Calculations on SiHBr3* → SiHBr2* + Br* on the Si-terminated (10-11) surface of hexagonal MoSi2 with r²SCAN+rVV10//rev-vdW-DF2 (remark: not checked against measurements; the surface itself rearranges; a bond is so stretched that an adsorbate may be little more than its pieces) yield a reaction energy for separately adsorbed reactants and products of -1.49 eV.
With r2SCAN meta-GGA, we obtain for an O vacancy with 2 N in place of 2 O beside it near the interface of amorphous SiO2 on amorphous InGaZnO4 (model 2) (3.2 Å into the amorphous InGaZnO4 from interface 1) (remark: one site in one model; a metastable level in HSE06; the glass itself may hold the carrier; involves a charge at which two N have bonded as N2 or its anion; a nearby site is lower; a lower state of another sort isn't counted; the defect moves or rebonds away from this site; includes a wider rearrangement of the stack; an unsure charge correction; the same calculation in HSE06 missed its lab check) a (+5/+4) charge transition level above the VBM of amorphous InGaZnO4 of 1.31 eV.
Calculations on the reaction O-Mn(EtCp)* + NH3 → O-Mn(NH2)* + EtCpH (co-reactant's ligand exchange; following O-H* + Mn(EtCp)2 → O-Mn(EtCp)* + EtCpH; the grafted Mn is bonded to one O and one OH of the surface) on α-cristobalite SiO2(101) with 4.9 single silanols per nm² (1.63 nm² cell) with transition-state theory on HSE06-D3(BJ)//r²SCAN+rVV10 (remark: r2SCAN+rVV10 missed its lab check on barriers; a lower path may exist) yield a log10 r (r in s⁻¹ per free site), from the gas phase at 1 Torr and 200 °C of -2.5, a log10 r (r in s⁻¹ per free site), from the gas phase at 1 Torr and 300 °C of -1.7, a log10 r (r in s⁻¹ per free site), from the gas phase at 1 Torr and 400 °C of -1.2, a log10 of the rate constant in s⁻¹ from the adsorbed state at 100 °C of -4.7, a log10 of the rate constant in s⁻¹ from the adsorbed state at 200 °C of -1.1 and a log10 of the rate constant in s⁻¹ from the adsorbed state at 300 °C of 1.2.
With r²SCAN+rVV10, we obtain for a single Mo adatom on clean InAs(110) (remark: the adatom is metastable, as it's lower once it enters or rearranges the surface; it lies within the top layers, so is no ordinary adatom; functionals disagree on its spin) a shortest adatom–As bond length at the global-minimum site of 2.53 Å, a vertical adatom height in the most favourable adsorption site, referenced to the clean surface's outermost atom of -0.32 Å, a Bader charge at the most stable site of 0.52 e and an absolute Hirshfeld spin moment of the adatom at its most stable site of 3.00 Bohr magnetons.
With DFT-LDA, we obtain for ML TiOCl2 (structure type: NbOI2) (in a form with the cell's two metals shifted opposite ways, on its own relaxed lattice) (remark: not checked against measurements) an energy relative to the polar phase of 3.41 meV per 8-atom cell.
With HSE06 on r²SCAN geometries, we obtain for an O atom (bonded to 2 In, 1 Ga and 1 Zn; 2.99 Å from the defect) at an O vacancy holding one H (charge +1; as H on metal; the missing O was bonded to 1 In, 1 Ga and 1 Zn; nearest metals Ga at 1.8 Å, In at 2.1 Å, Zn at 2.3 Å, Ga at 3.1 Å and In at 3.7 Å) in amorphous 3:2:1 indium-gallium-zinc oxide (remark: such values missed their lab check; a learned potential made the glass) a ¹⁷O C_Q of -2.62 MHz.
With r²SCAN with a full core hole, we obtain for the O atom (of those within 4 Å) whose 1s level changes most at an O vacancy (charge +2) in amorphous 2:1:1 indium-gallium-zinc oxide (remark: such values missed their lab check; a learned potential made the glass; some sites aren't minima in HSE06; some sites include a lasting rearrangement of the glass) a 1σ width of the distribution of O K-edge spectral centroids over 34 absorbing sites of 0.26 eV, a site-averaged O K-edge NEXAFS centroid for the 4 atoms with a first coordination shell of 2 In and 1 Ga (528–548 eV window, 1 eV broadening, calibrated to the experimental peak position of ZnO) of 538.41 eV, a site-averaged O K-edge XANES centroid for O coordinated by 2 In + 1 Ga + 1 Zn (4 sites, range 528–548 eV, broadening 1 eV, aligned to the experimental ZnO peak) of 538.61 eV, a site-averaged O K-edge NEXAFS centroid for the 3 atoms with a first coordination shell of 2 In and 2 Zn (528–548 eV window, 1 eV broadening, calibrated to the experimental peak position of ZnO) of 538.39 eV, a site-averaged O K-edge NEXAFS centroid for the 3 atoms with a first coordination shell of 3 In and 1 Ga (528–548 eV window, 1 eV broadening, calibrated to the experimental peak position of ZnO) of 538.37 eV and a site-averaged O K-edge XANES centroid for O coordinated by 1 In + 1 Ga + 1 Zn (6 sites, range 528–548 eV, broadening 1 eV, aligned to the experimental ZnO peak) of 538.58 eV.
With rev-vdW-DF2, we obtain for an ordered monolayer of the thiol C6H5F9S (R-SH → RS* + ½ H2, R = 1H,1H,2H,2H-perfluorohexyl) on clean Pt(111) (2.5 molecules per nm², 1 per cell) (remark: this kind of calculation missed its lab check; such changes were mostly too negative) a ΔΦ of -0.75 eV.
Calculations on an O atom (neighbours Ga at 1.82 Å (which has 4 O), Zn at 1.95 Å (5 O), Zn at 2.06 Å (4 O), In at 2.14 Å (6 O)) in amorphous 2:1:3 indium-gallium-zinc oxide (defect-free, quenched sample 5, 1 eV broadening, energy scale calibrated to ZnO's measured peak) with LAK with a full core hole on r²SCAN geometries (remark: not checked against measurements; a learned potential made the glass) yield an O K-edge XAS peak cross-section (1st of 3 peaks) of 0.91 Mb, a maximum cross-section σ_max of O K-edge absorption peak 2 of 3 of 0.92 Mb and an O K-edge XANES intensity at the top of peak 3 of 3 (as a cross section) of 0.52 Mb.
Calculations on a Zn atom (bonded to 4 O; 2.69 Å from the defect) at interstitial H (charge +1; as a hydroxyl; nearest metals In at 2.6 Å, In at 2.6 Å, Zn at 2.7 Å, Zn at 2.7 Å and In at 3.0 Å) in amorphous In-Ga-Zn oxide (In:Ga:Zn = 5:1:6) with r2SCAN meta-GGA (remark: such values missed their lab check; a learned potential made the glass; the sign means little, as η is near 1) yield a ⁶⁷Zn quadrupole coupling C_Q (eQV_zz/h) of -12.6 MHz and a quadrupolar asymmetry parameter η_Q of 0.98.
With PBEsol on HSE06 geometries, we obtain for a nearest-neighbor Li_Mg–Sc_Mg pair in rock-salt MgO (charge +1, spin 1/2, about Cs symmetry, nucleus: Sc with 6 O at 2.06 to 2.13 Å, part of the defect, 3.6 Å from the atom with the most spin) (remark: not checked against measurements; HSE06, which gave the structure, may spread the hole too far) an eQV_zz/h at the ⁴⁵Sc nucleus of 2.98 MHz.
Calculations on a C atom (in C3H8N; bonded to 3 H and C) of the adsorbed product of the step Zr(NEtMe)4 → Zr(NEtMe)3* + NEtMe* on clean TiN(100) surface (coverage 0.86 per nm²) with RPBE ΔSCF on r²SCAN+rVV10 geometries (remark: not checked against measurements; the product may have lower forms; the hole is probably overscreened in this small cell) yield a core-level C 1s binding-energy shift (relative to C bonded to 3 H and C in gaseous Zr(NEtMe)4, after adding the adsorbate-free surface's work function) of -1.62 eV.
Calculations on CHC(O)CHCC(ads) → CCCHC(C)O(ads) + H(ads) on the Rh(100) surface with rev-vdW-DF2 (remark: not checked against measurements) yield a reaction energy for separately adsorbed reactants and products of -0.03 eV.
Calculations on an In atom (bonded to 5 O; 2.94 Å from the defect) at interstitial H (charge -1; as a hydroxyl; nearest metals In at 2.6 Å, In at 2.7 Å, In at 2.7 Å, In at 2.9 Å and In at 2.9 Å) in amorphous form of In2O3 with LAK on r²SCAN geometries (remark: such values missed their lab check, which had only other elements; a learned potential made the glass; metals trap two of the electrons, and in HSE06 such forms are almost never as stable as charge +1; includes a lasting rearrangement of the glass) yield a C_Q(¹¹⁵In) of -150 MHz.
Calculations on the gas-phase exchange PtH(CH3)(cod) + SiH4 = PtH2(cod) + SiH3CH3 (cod: 1,5-cyclooctadiene) with PBE0-D3(BJ)//ωB97X-D3(BJ) (remark: not checked against measurements) yield a singlet TS enthalpy at 298 K with respect to the isolated reactants (step 1 of 2) of 34.5 kJ/mol.
With r2SCAN meta-GGA, we obtain for an In atom (neighbours O at 2.11, 2.15, 2.23, 2.23, 2.29 and 2.36 Å; nearest metal Ga at 3.15 Å; 3.82 Å from the defect) at an O vacancy (charge +2; the missing O was bonded to 1 In, 1 Ga and 1 Zn; nearest metals Ga at 1.9 Å, Zn at 2.0 Å, In at 2.6 Å, Ga at 3.3 Å and Ga at 3.3 Å) in amorphous 2:1:2 indium-gallium-zinc oxide (remark: not checked against measurements; a learned potential made the glass; includes a lasting rearrangement of the glass; without the cell's charged background, about 0.2 eV higher per unit of positive charge; with the core hole its sign may differ) an initial-state In 1s core-level shift (CLS) from the mean In binding energy in the defect-free film of 0.38 eV and an In 1s binding energy shift without final-state effects, relative to the same atom in the absence of the defect of 0.44 eV.
Calculations on one S atom on freestanding graphene bearing a divacancy whose 4 pore-rim carbon atoms have been exchanged for N (where it lands) with RPBE-D3(0) on r²SCAN+rVV10 geometries (remark: the spin state depends on the k-mesh) yield a total magnetic moment μ_tot (spin contribution) of 0.53 Bohr magnetons.
With PBEsol with a finer k-mesh on r²SCAN+rVV10 geometries, we obtain for the W/o-ZrO2/W stack in short circuit ((001)-oriented Pca2_1 film, (110)-oriented metal) (8 cation planes thick, bcc W strained to fit the film, abrupt single-domain model, polarization counted from cubic fluorite, with 1/2 O removed for each outermost cation at its top interface) (remark: not checked against measurements) an areal energy difference ΔE/A (polarised up minus polarised down) of 0.17 J/m2.
Calculations on gaseous Au(PH3) (name: (phosphine)gold) with binary-encounter-Bethe (BEB) theory on G0W0 levels//ωB97X-D3(BJ) (remark: not checked against measurements) yield an electron-impact ionization rate constant (Maxwellian EEDF, T_e = 2 eV) of 1.3e-15 m³/s, an electron-impact ionization rate constant (Maxwellian EEDF, T_e = 3 eV) of 6.2e-15 m³/s, an electron-impact ionization rate constant (Maxwellian EEDF, T_e = 5 eV) of 2.8e-14 m³/s and an electron-impact ionization rate constant (Maxwellian EEDF, T_e = 10 eV) of 1.1e-13 m³/s.
With r²SCAN+rVV10//rev-vdW-DF2, we obtain for Al(CH3) adsorbed on Ir(100) (1.19 nm² cell) (remark: not checked against measurements) an E_f per adsorbate at 0.8 nm⁻² (average, referenced to Al(s), CH4(g) and H2(g)) of -2.45 eV, an E_f per adsorbate at 6.7 nm⁻² (average, referenced to Al(s), CH4(g) and H2(g)) of -2.62 eV, an E_f per adsorbate at 8.4 nm⁻² (average, referenced to Al(s), CH4(g) and H2(g)) of -2.37 eV, an E_f per adsorbate at 9.2 nm⁻² (average, referenced to Al(s), CH4(g) and H2(g)) of -2.20 eV and an E_f per adsorbate at 10.1 nm⁻² (average, referenced to Al(s), CH4(g) and H2(g)) of -2.08 eV.
Calculations on an MFM capacitor at V = 0 (film: Pca21 Hf0.5Zr0.5O2 (001), both electrodes: IrO2 (100) with O termination) (8 cation planes thick, ordered alloy, rutile IrO2 strained to fit the film, abrupt single-domain model, polarization counted from cubic fluorite, with 1/2 O removed for each outermost cation at its top interface, polarized toward the top interface, at the interface that the polarization points toward) with r²SCAN+rVV10 (remark: not checked against measurements; an electrode reconstructed; the film became distorted at an interface; the film reconstructed here) yield an areal density of contacts between hafnium in the film and oxygen in the electrode of 6.3 per nm², a length of the shortest contact between hafnium in the film and oxygen in the electrode of 2.06 Å, an average Hf(film)–O(electrode) contact distance of 2.16 Å, an areal density of contacts between hafnium in the film and iridium in the electrode of 8.8 per nm², a length of the shortest contact between hafnium in the film and iridium in the electrode of 2.62 Å and an average Hf(film)–Ir(electrode) contact distance of 3.15 Å.
Calculations on an O atom (bonded to 2 In and 1 Ga; 2.42 Å from the defect) at interstitial H (charge -1; as a hydroxyl; nearest metals In at 2.6 Å, In at 2.6 Å, In at 2.8 Å, In at 2.9 Å and In at 3.3 Å) in amorphous InGaO_x (In/Ga = 2/1) with LAK on r²SCAN geometries (remark: such values missed their lab check; a learned potential made the glass; metals trap two of the electrons, and in HSE06 such forms are almost never as stable as charge +1) yield a ¹⁷O C_Q of 4.05 MHz.
With r2SCAN meta-GGA, we obtain for heavily doped InGaZnO4 (R3m) in which 1.4×10²¹ bromine atoms per cm³ replace 2.78% of the oxygen atoms (crystal with Ga and Zn in separate layers, periodic array of neutral dopants, site beside 1 Ga and 3 Zn, at the undoped r2SCAN lattice, site symmetry m, no spin-orbit coupling) (remark: the same calculation in HSE06 missed its lab check) an E_F − E_VBM of 3.234 eV, an increase in the optical gap ΔE_g,opt of 1.498 eV, an optical effective mass of electrons m*_opt of 0.465 m_0 and an unscreened Drude plasma energy of 2.01 eV.
Calculations on an O atom (in C2H3O2; bonded to C, and to Hf of the surface) of reacted acetic acid (split into C2H3O2 (on Hf) and H (on O)) on clean surface of HfO2 in the amorphous phase (coverage 0.84 per nm²) with r²SCAN ΔSCF on r²SCAN+rVV10 geometries (remark: not checked against measurements; one small patch, and a learned potential made the glass; other products may be lower) yield a ΔBE(O 1s) vs. O bonded to C in AcOH(g) of -1.08 eV, a ΔBE_initial(O 1s) vs. O bonded to C in AcOH(g) of 0.86 eV and a final-state contribution to the O 1s core-level shift relative to O bonded to C in gas-phase AcOH of -1.94 eV.
Calculations on the step TiF4* + H* → TiF3* + HF* on the C54 TiSi2(131) surface terminated by Si/Ti (setting a < b < c) with harmonic transition-state theory on RPBE//rev-vdW-DF2 (remark: the saddle is only one stage's, and another may be higher; DFT didn't follow the whole path) yield a base-10 logarithm of the per-site forward rate constant in s⁻¹ at 200 °C and unit coverages of 2.8, a base-10 logarithm of the per-site forward rate constant in s⁻¹ at 300 °C and unit coverages of 4.8, a base-10 logarithm of the per-site forward rate constant in s⁻¹ at 400 °C and unit coverages of 6.2 and a 300 °C reverse rate constant per site at unit coverages, log10(k/s⁻¹) of 8.6.
With rev-vdW-DF2 with HSE06 band edges, we obtain for a vanadium-for-arsenic substitution in As2Se3 (C2/m) (on the 4i site with 6 Se neighbours at a mean 2.68 Å, with the pure elements as reservoirs) (remark: not checked against measurements) an E_form (E_F at midgap) of -1.26 eV and a stable charge state q at midgap E_F of 0.00 e.
Calculations on Ca on Ga's site next to Li on Ga's site in wurtzite GaN (P63mc) (charge -2, spin 1/2, about Cs symmetry, nucleus: N with 4 Ga at 1.93 to 1.97 Å, 2.91 Å from the atom with the most spin, mean of 2 alike) with r²SCAN on HSE06 geometries yield a ¹⁴N NQCC of 0.26 MHz and a net unpaired spin inside the atomic Voronoi polyhedron of 0.034 electrons.
Calculations on the reactant complex (RC) for the ligand-exchange reaction MoI4 + SiCl4 → MoClI3 + SiCl3I in the gas phase (triplet) with ωB97X-D3(BJ) yield a r_Si–I (bond formed during the reaction) of 4.20 Å and a Si-I Mayer bond order (bond formed by the reaction) of 0.00.
Calculations on t-phase HfO2 (space group P42/nmc) with 6.25 cation% Sc and 3.12 cation% Mo (stress-free, one quasi-random Hf29Sc2MoO64 cell) with r²SCAN+rVV10 (remark: not checked against measurements) yield an average high-frequency dielectric constant ε_∞ of 4.84.
Calculations on aqueous [Cd(SO4)2(H2O)4]²⁻ (octahedral, singlet, ligand bound by 2 sulfuryl O; ligand, in any protonation state: sulfate) with ωB97M-V/SMD//B3LYP-D4 with no outer waters yield an energy of the highest occupied molecular orbital of -9.755 eV, a lowest virtual orbital energy ε_L (possibly a diffuse state) of 0.605 eV, an implicit solvation energy of -851.9 kJ/mol and a total dipole moment (COM origin) of 19.91 D.
With HSE06 on r²SCAN+rVV10 geometries, we obtain for the NbOI2-type monolayer NbOClBr oriented with Cl above and Br below (relaxed from a polar start) (remark: not checked against measurements) a calculated bandgap energy of 1.8 eV.
Calculations on As vacancy close to the In0.5Ga0.5As(110)/Al2O3 interface (9.1 Å into the In0.5Ga0.5As from interface 2, the lower (110) face of In0.5Ga0.5As against Al2O3, at a site bonded to 2 Ga + 2 In) with HSE06 hybrid DFT (remark: one site in one model; a metastable level; this method missed its lab check) yield a (0/-1) charge transition level above the VBM of amorphous Al2O3 of 3.87 eV and a trap level (0/-1) below E_C of a-Al2O3 of 1.57 eV.